Calculated properties

Within r2SCAN, the H interstitial neighboring the H interstitial (H_i–H_i) in GaAs (charge 0, atom: As with 4 Ga at 2.45 to 2.48 Å, 2.8 Å from the defect) is found to have a Bader charge of As (ground state) of -0.66 e and a change in the Bader charge of As (from the perfect crystal) of 0.01 e.